First-principles data

The recoil ejection of SiF from the surface of β-Si3N4(0001) with 6.0 NH2 and 6.0 NH per nm², then modified (NH2 replaced by F: 0.7 per nm²) (kick along the outward normal to the group SiF as a whole, which has 3 Si-N bonds to the surface and whose Si lies 2.32 Å below the highest atom, 1.50 nm² cell at 0 K, one trajectory after a recoil of 21.81 eV) was studied in r2SCAN molecular dynamics, where its force pulling the SiF back (at 5.73 fs) equals 7.72 eV/Å, its force pulling the SiF back (at 11.62 fs) equals 9.47 eV/Å, its force pulling the SiF back (at 18.99 fs) equals 7.23 eV/Å, its force pulling the SiF back (at 27.11 fs) equals 5.11 eV/Å, its force pulling the SiF back (at 37.54 fs) equals 3.17 eV/Å and its force pulling the SiF back (at 47.81 fs) equals 3.22 eV/Å.